r2SCAN+rVV10 predicts that orthorhombic K₂NaGaAs₂ (Ibam) has an a-axis lattice thermal conductivity at 300 K (r2SCAN, phonon BTE) of 1.99 W/(m·K), a lattice thermal conductivity along the b axis at 300 K (BTE, r2SCAN) of 1.22 W/(m·K), a c-axis phonon thermal conductivity κph at T = 300 K (Boltzmann transport equation, r²SCAN meta-GGA) of 2.71 W/(m·K), a MFP below which phonons contribute 50% of κ_lat at 300 K (r²SCAN, BTE) of 18.3 nm, an isotropic average of the lattice thermal conductivity tensor at 300 K without isotopic disorder (phonon Boltzmann equation, r2SCAN meta-GGA) of 1.98 W/(m·K) and a proportion of heat-carrying phonon scattering due to four-phonon interactions in an r2SCAN BTE calculation at 300 K of 9.0 %.
r2SCAN gives cubic In₄SnSe₄ (Pa3̄) an a-axis lattice thermal conductivity at 300 K (r2SCAN, phonon BTE) of 2.83 W/(m·K), a lattice thermal conductivity along the b axis at 300 K (BTE, r2SCAN) of 2.83 W/(m·K), a c-axis phonon thermal conductivity κph at T = 300 K (Boltzmann transport equation, r²SCAN meta-GGA) of 2.83 W/(m·K), a MFP below which phonons contribute 50% of κ_lat at 300 K (r²SCAN, BTE) of 192.8 nm, an isotropic average of the lattice thermal conductivity tensor at 300 K without isotopic disorder (phonon Boltzmann equation, r2SCAN meta-GGA) of 2.84 W/(m·K) and a proportion of heat-carrying phonon scattering due to four-phonon interactions in an r2SCAN BTE calculation at 300 K of 7.0 %.
r2SCAN predicts that tetragonal DyPaO₄ (P4/mmm) has an a-axis lattice thermal conductivity at 300 K (r2SCAN, phonon BTE) of 12.00 W/(m·K), a lattice thermal conductivity along the b axis at 300 K (BTE, r2SCAN) of 12.00 W/(m·K), a c-axis phonon thermal conductivity κph at T = 300 K (Boltzmann transport equation, r²SCAN meta-GGA) of 9.73 W/(m·K), a MFP below which phonons contribute 50% of κ_lat at 300 K (r²SCAN, BTE) of 13.8 nm, an isotropic average of the lattice thermal conductivity tensor at 300 K without isotopic disorder (phonon Boltzmann equation, r2SCAN meta-GGA) of 11.26 W/(m·K) and a proportion of the scattering of heat-conducting phonons due to four-phonon processes at 300 K with the r²SCAN meta-GGA of 3.7 %.
r2SCAN predicts that BiTiO4 (P-1) has an a-axis lattice thermal conductivity at 300 K (r2SCAN, phonon BTE) of 3.29 W/(m·K), a lattice thermal conductivity along the b axis at 300 K (BTE, r2SCAN) of 2.72 W/(m·K), a c-axis phonon thermal conductivity κph at T = 300 K (Boltzmann transport equation, r²SCAN meta-GGA) of 2.85 W/(m·K), a MFP below which phonons contribute 50% of κ_lat at 300 K (r²SCAN, BTE) of 31.7 nm, an isotropic average of the lattice thermal conductivity tensor at 300 K without isotopic disorder (phonon Boltzmann equation, r2SCAN meta-GGA) of 2.97 W/(m·K) and a proportion of heat-carrying phonon scattering due to four-phonon interactions in an r2SCAN BTE calculation at 300 K of 8.7 %.
r2SCAN+rVV10 gives orthorhombic SrCuScTe₃ (Cmcm) an a-axis lattice thermal conductivity at 300 K (r2SCAN, phonon BTE) of 2.76 W/(m·K), a lattice thermal conductivity along the b axis at 300 K (BTE, r2SCAN) of 1.06 W/(m·K), a c-axis phonon thermal conductivity κph at T = 300 K (Boltzmann transport equation, r²SCAN meta-GGA) of 1.29 W/(m·K), a MFP below which phonons contribute 50% of κ_lat at 300 K (r²SCAN, BTE) of 12.9 nm, an isotropic average of the lattice thermal conductivity tensor at 300 K without isotopic disorder (phonon Boltzmann equation, r2SCAN meta-GGA) of 1.71 W/(m·K) and a proportion of heat-carrying phonon scattering due to four-phonon interactions in an r2SCAN BTE calculation at 300 K of 13.4 %.
r2SCAN gives trigonal Cd₂SeS (P3m1) an a-axis lattice thermal conductivity at 300 K (r2SCAN, phonon BTE) of 8.04 W/(m·K), a lattice thermal conductivity along the b axis at 300 K (BTE, r2SCAN) of 8.04 W/(m·K), a c-axis phonon thermal conductivity κph at T = 300 K (Boltzmann transport equation, r²SCAN meta-GGA) of 8.08 W/(m·K), a MFP below which phonons contribute 50% of κ_lat at 300 K (r²SCAN, BTE) of 204.7 nm, an isotropic average of the lattice thermal conductivity tensor at 300 K without isotopic disorder (phonon Boltzmann equation, r2SCAN meta-GGA) of 8.26 W/(m·K) and a proportion of heat-carrying phonon scattering due to four-phonon interactions in an r2SCAN BTE calculation at 300 K of 36.6 %.
r2SCAN+rVV10 gives MgAlH5 (C2221) an a-axis lattice thermal conductivity at 300 K (r2SCAN, phonon BTE) of 14.67 W/(m·K), a lattice thermal conductivity along the b axis at 300 K (BTE, r2SCAN) of 14.30 W/(m·K), a c-axis phonon thermal conductivity κph at T = 300 K (Boltzmann transport equation, r²SCAN meta-GGA) of 22.21 W/(m·K), a MFP below which phonons contribute 50% of κ_lat at 300 K (r²SCAN, BTE) of 65.9 nm, an isotropic average of the lattice thermal conductivity tensor at 300 K without isotopic disorder (phonon Boltzmann equation, r2SCAN meta-GGA) of 17.98 W/(m·K) and a proportion of heat-carrying phonon scattering due to four-phonon interactions in an r2SCAN BTE calculation at 300 K of 5.2 %.
r2SCAN+rVV10 gives tetragonal Al₂BiSb (I4̄2d) an a-axis lattice thermal conductivity at 300 K (r2SCAN, phonon BTE) of 19.09 W/(m·K), a lattice thermal conductivity along the b axis at 300 K (BTE, r2SCAN) of 19.09 W/(m·K), a c-axis phonon thermal conductivity κph at T = 300 K (Boltzmann transport equation, r²SCAN meta-GGA) of 16.86 W/(m·K), a MFP below which phonons contribute 50% of κ_lat at 300 K (r²SCAN, BTE) of 320.2 nm, an isotropic average of the lattice thermal conductivity tensor at 300 K without isotopic disorder (phonon Boltzmann equation, r2SCAN meta-GGA) of 18.45 W/(m·K) and a proportion of heat-carrying phonon scattering due to four-phonon interactions in an r2SCAN BTE calculation at 300 K of 14.6 %.
r2SCAN+rVV10 gives tetragonal Cu₂InGaTe₄ (I4̄) an a-axis lattice thermal conductivity at 300 K (r2SCAN, phonon BTE) of 8.75 W/(m·K), a lattice thermal conductivity along the b axis at 300 K (BTE, r2SCAN) of 8.75 W/(m·K), a c-axis phonon thermal conductivity κph at T = 300 K (Boltzmann transport equation, r²SCAN meta-GGA) of 8.17 W/(m·K), a MFP below which phonons contribute 50% of κ_lat at 300 K (r²SCAN, BTE) of 158.7 nm, an isotropic average of the lattice thermal conductivity tensor at 300 K without isotopic disorder (phonon Boltzmann equation, r2SCAN meta-GGA) of 8.68 W/(m·K) and a proportion of heat-carrying phonon scattering due to four-phonon interactions in an r2SCAN BTE calculation at 300 K of 15.7 %.
r2SCAN+rVV10 predicts that GaAlSnTe (Cc) has an a-axis lattice thermal conductivity at 300 K (r2SCAN, phonon BTE) of 9.21 W/(m·K), a lattice thermal conductivity along the b axis at 300 K (BTE, r2SCAN) of 8.29 W/(m·K), a c-axis phonon thermal conductivity κph at T = 300 K (Boltzmann transport equation, r²SCAN meta-GGA) of 9.08 W/(m·K), a MFP below which phonons contribute 50% of κ_lat at 300 K (r²SCAN, BTE) of 138.8 nm, an isotropic average of the lattice thermal conductivity tensor at 300 K without isotopic disorder (phonon Boltzmann equation, r2SCAN meta-GGA) of 8.80 W/(m·K) and a proportion of heat-carrying phonon scattering due to four-phonon interactions in an r2SCAN BTE calculation at 300 K of 11.4 %.
r2SCAN predicts that clinopyroxene LiGe₂VO₆ (remark: without scattering by spins) has an a-axis lattice thermal conductivity at 300 K (r2SCAN, phonon BTE) of 3.55 W/(m·K), a lattice thermal conductivity along the b axis at 300 K (BTE, r2SCAN) of 4.15 W/(m·K), a c-axis phonon thermal conductivity κph at T = 300 K (Boltzmann transport equation, r²SCAN meta-GGA) of 4.16 W/(m·K), an isotropic average of the lattice thermal conductivity tensor at 300 K without isotopic disorder (phonon Boltzmann equation, r2SCAN meta-GGA) of 3.91 W/(m·K) and a highest principal lattice thermal conductivity (LTC) at 300 K from an r2SCAN phonon BTE calculation of 4.20 W/(m·K).
r2SCAN gives t-HfO₂ an a-axis lattice thermal conductivity at 300 K (r2SCAN, phonon BTE) of 4.14 W/(m·K), a lattice thermal conductivity along the b axis at 300 K (BTE, r2SCAN) of 4.14 W/(m·K), a c-axis phonon thermal conductivity κph at T = 300 K (Boltzmann transport equation, r²SCAN meta-GGA) of 3.47 W/(m·K), a MFP below which phonons contribute 50% of κ_lat at 300 K (r²SCAN, BTE) of 1.5 nm, an isotropic average of the lattice thermal conductivity tensor at 300 K without isotopic disorder (phonon Boltzmann equation, r2SCAN meta-GGA) of 3.92 W/(m·K) and a proportion of heat-carrying phonon scattering due to four-phonon interactions in an r2SCAN BTE calculation at 300 K of 16.5 %. In the lab, HfO2 (monoclinic, P21/c) shows a thermal conductivity of 1.67 W/(m K) (311 K) and a thermal conductivity of 1.14 W/(m K).
r2SCAN+rVV10 predicts that monoclinic Ca₂ZnAsN (P2₁/m) has an a-axis lattice thermal conductivity at 300 K (r2SCAN, phonon BTE) of 4.36 W/(m·K), a lattice thermal conductivity along the b axis at 300 K (BTE, r2SCAN) of 5.71 W/(m·K), a c-axis phonon thermal conductivity κph at T = 300 K (Boltzmann transport equation, r²SCAN meta-GGA) of 3.07 W/(m·K), a MFP below which phonons contribute 50% of κ_lat at 300 K (r²SCAN, BTE) of 45.8 nm, an isotropic average of the lattice thermal conductivity tensor at 300 K without isotopic disorder (phonon Boltzmann equation, r2SCAN meta-GGA) of 4.49 W/(m·K) and a proportion of heat-carrying phonon scattering due to four-phonon interactions in an r2SCAN BTE calculation at 300 K of 5.0 %.
r2SCAN predicts that ZnTe (F-43m) has an a-axis lattice thermal conductivity at 300 K (r2SCAN, phonon BTE) of 18.97 W/(m·K), a lattice thermal conductivity along the b axis at 300 K (BTE, r2SCAN) of 18.97 W/(m·K), a c-axis phonon thermal conductivity κph at T = 300 K (Boltzmann transport equation, r²SCAN meta-GGA) of 18.97 W/(m·K), a MFP below which phonons contribute 50% of κ_lat at 300 K (r²SCAN, BTE) of 459.8 nm, an isotropic average of the lattice thermal conductivity tensor at 300 K without isotopic disorder (phonon Boltzmann equation, r2SCAN meta-GGA) of 19.78 W/(m·K) and a proportion of heat-carrying phonon scattering due to four-phonon interactions in an r2SCAN BTE calculation at 300 K of 23.0 %. When it is measured, the thermal conductivity is 0.18 W/(cm K) (cubic, 300 K) and the thermal conductivity is 0.18 W/(cm K) (300 K, lattice part).
r2SCAN gives Suzuki-type Na₆MgCl₈ an a-axis lattice thermal conductivity at 300 K (r2SCAN, phonon BTE) of 1.62 W/(m·K), a lattice thermal conductivity along the b axis at 300 K (BTE, r2SCAN) of 1.62 W/(m·K), a c-axis phonon thermal conductivity κph at T = 300 K (Boltzmann transport equation, r²SCAN meta-GGA) of 1.62 W/(m·K), a MFP below which phonons contribute 50% of κ_lat at 300 K (r²SCAN, BTE) of 8.2 nm, an isotropic average of the lattice thermal conductivity tensor at 300 K without isotopic disorder (phonon Boltzmann equation, r2SCAN meta-GGA) of 1.63 W/(m·K) and a proportion of heat-carrying phonon scattering due to four-phonon interactions in an r2SCAN BTE calculation at 300 K of 14.3 %.
r2SCAN gives monoclinic Ga₄SnO₈ (C2/m) an a-axis lattice thermal conductivity at 300 K (r2SCAN, phonon BTE) of 8.95 W/(m·K), a lattice thermal conductivity along the b axis at 300 K (BTE, r2SCAN) of 20.33 W/(m·K), a c-axis phonon thermal conductivity κph at T = 300 K (Boltzmann transport equation, r²SCAN meta-GGA) of 12.04 W/(m·K), a MFP below which phonons contribute 50% of κ_lat at 300 K (r²SCAN, BTE) of 56.4 nm, an isotropic average of the lattice thermal conductivity tensor at 300 K without isotopic disorder (phonon Boltzmann equation, r2SCAN meta-GGA) of 13.99 W/(m·K) and a proportion of heat-carrying phonon scattering due to four-phonon interactions in an r2SCAN BTE calculation at 300 K of 5.1 %.
r2SCAN predicts that Cu6ZnFe2Ge3S12 (I-4) (remark: without scattering by spins) has an a-axis lattice thermal conductivity at 300 K (r2SCAN, phonon BTE) of 7.25 W/(m·K), a lattice thermal conductivity along the b axis at 300 K (BTE, r2SCAN) of 7.25 W/(m·K), a c-axis phonon thermal conductivity κph at T = 300 K (Boltzmann transport equation, r²SCAN meta-GGA) of 6.90 W/(m·K), an isotropic average of the lattice thermal conductivity tensor at 300 K without isotopic disorder (phonon Boltzmann equation, r2SCAN meta-GGA) of 7.18 W/(m·K) and a highest principal lattice thermal conductivity (LTC) at 300 K from an r2SCAN phonon BTE calculation of 7.25 W/(m·K).
r2SCAN predicts that Zr3AuO (Cmcm) (remark: without scattering by electrons; metallic, and in good metals electrons carry most of the heat; the lattice part leaves out scattering by electrons, so may be too high) has an a-axis lattice thermal conductivity at 300 K (r2SCAN, phonon BTE) of 5.30 W/(m·K), a lattice thermal conductivity along the b axis at 300 K (BTE, r2SCAN) of 3.55 W/(m·K), a c-axis phonon thermal conductivity κph at T = 300 K (Boltzmann transport equation, r²SCAN meta-GGA) of 4.12 W/(m·K), an isotropic average of the lattice thermal conductivity tensor at 300 K without isotopic disorder (phonon Boltzmann equation, r2SCAN meta-GGA) of 4.37 W/(m·K) and a highest principal lattice thermal conductivity (LTC) at 300 K from an r2SCAN phonon BTE calculation of 5.30 W/(m·K).
r2SCAN+rVV10 gives Cu2HgSiSe4 (I-42m) an a-axis lattice thermal conductivity at 300 K (r2SCAN, phonon BTE) of 1.44 W/(m·K), a lattice thermal conductivity along the b axis at 300 K (BTE, r2SCAN) of 1.44 W/(m·K), a c-axis phonon thermal conductivity κph at T = 300 K (Boltzmann transport equation, r²SCAN meta-GGA) of 1.04 W/(m·K), a MFP below which phonons contribute 50% of κ_lat at 300 K (r²SCAN, BTE) of 30.3 nm, an isotropic average of the lattice thermal conductivity tensor at 300 K without isotopic disorder (phonon Boltzmann equation, r2SCAN meta-GGA) of 1.31 W/(m·K) and a proportion of heat-carrying phonon scattering due to four-phonon interactions in an r2SCAN BTE calculation at 300 K of 25.6 %.
r2SCAN gives orthorhombic BaH₂ an a-axis lattice thermal conductivity at 300 K (r2SCAN, phonon BTE) of 5.21 W/(m·K), a lattice thermal conductivity along the b axis at 300 K (BTE, r2SCAN) of 5.78 W/(m·K), a c-axis phonon thermal conductivity κph at T = 300 K (Boltzmann transport equation, r²SCAN meta-GGA) of 5.40 W/(m·K), a MFP below which phonons contribute 50% of κ_lat at 300 K (r²SCAN, BTE) of 22.6 nm, an isotropic average of the lattice thermal conductivity tensor at 300 K without isotopic disorder (phonon Boltzmann equation, r2SCAN meta-GGA) of 5.52 W/(m·K) and a proportion of heat-carrying phonon scattering due to four-phonon interactions in an r2SCAN BTE calculation at 300 K of 7.0 %.
r2SCAN predicts that SrB2O4 (Pbcn) has an a-axis lattice thermal conductivity at 300 K (r2SCAN, phonon BTE) of 2.44 W/(m·K), a lattice thermal conductivity along the b axis at 300 K (BTE, r2SCAN) of 9.36 W/(m·K), a c-axis phonon thermal conductivity κph at T = 300 K (Boltzmann transport equation, r²SCAN meta-GGA) of 2.11 W/(m·K), a MFP below which phonons contribute 50% of κ_lat at 300 K (r²SCAN, BTE) of 6.7 nm, an isotropic average of the lattice thermal conductivity tensor at 300 K without isotopic disorder (phonon Boltzmann equation, r2SCAN meta-GGA) of 4.89 W/(m·K) and a proportion of heat-carrying phonon scattering due to four-phonon interactions in an r2SCAN BTE calculation at 300 K of 23.6 %.
r2SCAN predicts that trigonal CaPbTeO₆ (P312) has an a-axis lattice thermal conductivity at 300 K (r2SCAN, phonon BTE) of 6.53 W/(m·K), a lattice thermal conductivity along the b axis at 300 K (BTE, r2SCAN) of 6.53 W/(m·K), a c-axis phonon thermal conductivity κph at T = 300 K (Boltzmann transport equation, r²SCAN meta-GGA) of 3.53 W/(m·K), a MFP below which phonons contribute 50% of κ_lat at 300 K (r²SCAN, BTE) of 37.0 nm, an isotropic average of the lattice thermal conductivity tensor at 300 K without isotopic disorder (phonon Boltzmann equation, r2SCAN meta-GGA) of 5.58 W/(m·K) and a proportion of heat-carrying phonon scattering due to four-phonon interactions in an r2SCAN BTE calculation at 300 K of 4.0 %.
r2SCAN gives tetragonal AgGa₃As₂Se₂ (P4̄m2) an a-axis lattice thermal conductivity at 300 K (r2SCAN, phonon BTE) of 3.09 W/(m·K), a lattice thermal conductivity along the b axis at 300 K (BTE, r2SCAN) of 3.09 W/(m·K), a c-axis phonon thermal conductivity κph at T = 300 K (Boltzmann transport equation, r²SCAN meta-GGA) of 0.95 W/(m·K), a MFP below which phonons contribute 50% of κ_lat at 300 K (r²SCAN, BTE) of 13.3 nm, an isotropic average of the lattice thermal conductivity tensor at 300 K without isotopic disorder (phonon Boltzmann equation, r2SCAN meta-GGA) of 2.40 W/(m·K) and a proportion of heat-carrying phonon scattering due to four-phonon interactions in an r2SCAN BTE calculation at 300 K of 22.0 %.
r2SCAN+rVV10 predicts that Cu2Ga2Te3Se (C2) has an a-axis lattice thermal conductivity at 300 K (r2SCAN, phonon BTE) of 10.22 W/(m·K), a lattice thermal conductivity along the b axis at 300 K (BTE, r2SCAN) of 9.74 W/(m·K), a c-axis phonon thermal conductivity κph at T = 300 K (Boltzmann transport equation, r²SCAN meta-GGA) of 9.81 W/(m·K), a MFP below which phonons contribute 50% of κ_lat at 300 K (r²SCAN, BTE) of 153.9 nm, an isotropic average of the lattice thermal conductivity tensor at 300 K without isotopic disorder (phonon Boltzmann equation, r2SCAN meta-GGA) of 10.13 W/(m·K) and a relative weight of four-phonon processes in the scattering of heat-conducting phonons at 300 K from r2SCAN with van der Waals interactions of 14 %.